Calculated properties

| Compound | Space group | System | Method | Remark | Result |
|---|---|---|---|---|---|
| Y$_8$Ir$_3$Pd$_{21}$ | Fm$\bar{3}$m | B in an interstitial position (B$_\text{i}$) | r2SCAN | - | E$_{bind}$ (single B interstitial) 2.70 eV; ΔV on adding one B atom 6.7 Å3; net spin moment change of the simulation cell after inserting one boron atom 0.00 μ_B |
| BaSc24S25 | I4/m | - | r2SCAN | - | net spin moment 0.0 μB/atom |
| Na$_2$CdGeO$_4$ | I$\bar{4}$2m | - | r2SCAN | - | G-modulus 24.5 GPa; E-modulus 66.7 GPa |
| ScTi$_5$C$_4$N$_2$ | P$\bar{3}$m1 | (10$\bar{1}$4) slab | the study of adsorption in HSE06+D4 (starting from r2SCAN's structures) | - | hydrogen adsorption energy E$_{ads}$ at the HSE06-D4 level -0.60 eV; chlorine adsorption energy E$_{ads}$ at the HSE06-D4 level -1.60 eV; hydrogen adsorption energy minus chlorine adsorption energy using HSE06 with the D4 dispersion correction 1.00 eV |
| Cu$_2$Ga | R3m | (10$\bar{1}$1) slab | PBEsol | - | specific surface energy 1.5 J m-2 |
| delafossite CuAlO$_2$ | R$\bar{3}$m | - | an optimally tuned hybrid (PBE-based) | - | tuned short-range Hartree–Fock exchange fraction 25.9 %; Wannier spread Ω of the orbital used for tuning 0.92 Å² |
| K$_2$PbSnBr$_2$Cl$_4$ | P2$_1$/c | - | r2SCAN+rVV10 | - | formation energy -1.6 eV atom⁻¹ |
| FeAl3O6 | R3 | - | HSE06 | the magnetic order is undecided | max. atomic moment 3.98 μ_B; saturation magnetization 0.00 T |